DFT results

formula	symmetry	system	method	remark	surface energy γ [J/m^2]
LuPb2 (110)	I4/mmm	film thickness 10.9 Å	HSE06	doubtful: it includes the strain energy of another functional's geometry	0.63
In2Al2N3P (11-20)	P3m1	film thickness 6.8 Å	PBEsol	-	0.59
Ta6VFe	I4/mmm	(100) surface, 11.2 Å film	HSE06	doubtful: it includes the strain energy of another functional's geometry	2.76
MoRu2Co	P-6m2	(11-20) surface, 4.0 Å film	HSE06	doubtful: it includes the strain energy of another functional's geometry	2.33
Ti2NbGe6 (001)	C222	film thickness 6.7 Å	vdW-DF2	doubtful: it includes the strain energy of another functional's geometry	1.02
TiAl3N4 (100)	I4/mmm	film thickness 6.2 Å	TM	doubtful: it includes the strain energy of another functional's geometry	1.70
BaMgBiH (101)	P4/nmm	film thickness 8.4 Å	r2SCAN	-	0.58
CaZnPH (11-20)	R-3m	film thickness 9.9 Å	vdW-DF3-opt1	doubtful: it includes the strain energy of another functional's geometry	0.92
ScTi2Zn6 (10-10)	P6/mmm	film thickness 12.7 Å	PBEsol	-	1.75
Ga6P5As	P31m	(10-10) surface, 5.8 Å film	HISS	doubtful: it includes the strain energy of another functional's geometry	0.89
Sr3Cu2In4	C2/m	(110) surface, 17.2 Å film	AM05	doubtful: it includes the strain energy of another functional's geometry	0.71
BaSr2Pd2 (110)	Cmc21	film thickness 13.2 Å	r²SCAN+D3(BJ)-ATM	-	0.73
Mg2Zn3S5	Imm2	(100) surface, 5.8 Å film	HSE06	-	0.56
V2AuS4 (100)	Imm2	film thickness 4.7 Å	PBEsol	-	1.12
Cu3Au-type TaIr3 (311)	-	film thickness 4.7 Å	PBEsol	-	3.48
antifluorite Rb2O (110)	Fm-3m	film thickness 19.0 Å	PET-OMat-S (machine-learned potential)	-	0.21
La3IrSn3Ge2 (10-10)	P-62m	film thickness 13.2 Å	PET-OMat-S (machine-learned potential)	doubtful: the cells may differ in a second way, such as a distortion that only some of them made, so their differences needn't come from the stated change	0.49
CaRhSi (101)	P4/nmm	film thickness 14.0 Å	r²SCAN+SOC	-	1.27
Li3TaO4 (010)	C2/m	film thickness 6.1 Å	r²SCAN+D3(BJ)-ATM	-	1.45
K2MgH4	I4/mmm	(001) surface, 6.7 Å film	PBEsol	-	0.13
Zr2Ni2GaSb (110)	I-42d	film thickness 10.5 Å	PBEsol+U	doubtful: it includes the strain energy of another functional's geometry	1.99
Ga4NAs2Sb (100)	I-42m	film thickness 5.5 Å	PET-OMat-S+D3(BJ) (machine-learned potential)	-	0.93
Ga3Al2NP4 (010)	Cm	film thickness 3.7 Å	PBEsol+D3(BJ)	doubtful: it includes the strain energy of another functional's geometry	1.02
Pt2PdSn6	P-3m1	(10-10) surface, 3.9 Å film	PBEsol	-	0.93